* CH3N(C)CH3/Ru(0001): rev-vdW-DF2 shortest C-Ru distance (adsorbate C, surface Ru) 2.00 Å, shortest N-Ru distance (adsorbate N, surface Ru) 2.32 Å, longest carbon-nitrogen bond length in the adsorbate 1.48 Å